First-principles data

DFT-HSE06 gives orthorhombic VMgO3 [Cmcm] (remark: doubtful) a calculated widest gap near the Fermi level of 4.027 eV.

DFT-r2SCAN gives sodium on the ruthenium site in hexagonal Ru2B3 [P63/mmc] (sublattice concentration 1/16) a lattice constant a of 2.910 Å, a lattice constant c of 12.89 Å, a mean distance from the doped site to its 7 nearest neighbours of 2.319 Å and a change in volume per atom of 1.034 %.

DFT-HSE06 predicts that the (110) surface plane of monoclinic Ca2Ge3O8 [C2/m] (5.1 Å thick film) has a mean distance to the nearest neighbour of 1.833 Å, a distance between the film's outermost nuclei of 4.927 Å and a shortest distance between two atoms of 1.692 Å.

DFT-PBEsol gives neutral iron on the palladium site (next to 4 Co, 4 Fe and 4 Pd) in tetragonal Pd3Co3Fe2 [P-4m2] (32 atoms per supercell, pure elements as reference) a formation energy of 0.33 eV.

vdW-DF-C09 predicts that the (010) surface plane of monoclinic RuMoGe4 [P21/m] (3.5 Å thick film) (remark: doubtful: it includes the strain energy of another functional's geometry) has a surface energy of 1.67 J/m².

PET-OMat-S (machine-learned potential) predicts that the (010) surface plane of monoclinic InCuMgTe3 [Cm] (4.4 Å thick film) has a surface energy of 0.24 J/m².

DFT-r2SCAN gives a slab cut parallel to the (11-20) plane of RhBaTeO6 (approximately 8 Å thick, indexed in the ordered unit cell, with Se on the outermost O sites) (remark: doubtful: the cell isn't fully relaxed) an electron affinity of 5.40 eV.

SevenNet-l3i5 (machine-learned potential) gives neutral germanium on the lead site in tetragonal PbGe3 [P-4m2] (32-site supercell, μ_Ge at the Ge-rich limit) a formation energy of 0.21 eV.

DFT-r2SCAN gives cubic CuSc5Se8 [F-43m] a formation energy of -1.74 eV per atom.

DFT-r2SCAN predicts that the (0001) surface plane of rhombohedral Ga4Co3 [R-3m] (19.2 Å thick film) has a density of states within about 0.2 eV of the Fermi level of 0.668 states/eV per atom.

DFT-PBEsol gives hexagonal ordered Ba0.5Sr0.5Rh3Zn2 [P6/mmm] a transverse speed of sound in a polycrystal of 2.435 km/s and an elastic Debye temperature of 313.6 K.

DFT-HSE06 predicts that a neutral Au-on-K antisite (site 3 of 3) in RbK3Au2P2 [Pm] (32-atom cell) has a calculated widest gap near the Fermi level of 0.884 eV and a calculated gap between filled and empty levels of 0.884 eV.